Calculated properties

formula & space group & method & remark & result \\
\hline
CuZnAlAs2 & Pmmm & LDA & doubtful & N(E$_{F}$) 0.460 states/eV per atom \\
LaY$_{3}$Al$_{8}$ & P$\bar{4}$m2, No. 115 & PBE & - & electronic density of states near the Fermi level (within about 0.4 eV) 0.530 states/eV per atom \\
Na6CrO5 & Cmcm & PBE+U & - & net magnetization 0.17 μB per atom \\
Ca2La & Fd-3m & PBEsol & - & volume per atom 40.7 A^3/atom \\